Computed values

At the r2SCAN meta-GGA level, K2NiF4-type Sr2VO4 shows a spectral width of the transparent region above the lowest plasmon frequency of 1.08 eV, an energy width of the hyperbolic regime of 0.87 eV, a metric chroma (C*) of 8, a CIELAB lightness of 47, a red–green coordinate a* of -8 and a CIE b* of -1. According to r²SCAN+rVV10, CaBi3O6 in R-3 has a spectral width of the transparent region above the lowest plasmon frequency of 0.12 eV, an energy width of the hyperbolic regime of 1.19 eV, a metric chroma (C*) of 4, a CIELAB lightness of 48, a red–green coordinate a* of -2 and a CIE b* of 3. According to r²SCAN+rVV10, Cs6ScS4 in P63mc, hexagonal has a spectral width of the transparent region above the lowest plasmon frequency of 0.43 eV, an energy width of the hyperbolic regime of 0.08 eV, a metric chroma (C*) of 9, a CIELAB lightness of 35, a red–green coordinate a* of -1 and a CIE b* of -8. At the r2SCAN meta-GGA level, Cs2Li2As in R-3m shows a spectral width of the transparent region above the lowest plasmon frequency of 0.04 eV, an energy width of the hyperbolic regime of 0.33 eV, a metric chroma (C*) of 9, a CIELAB lightness of 44, a red–green coordinate a* of 8 and a CIE b* of -5.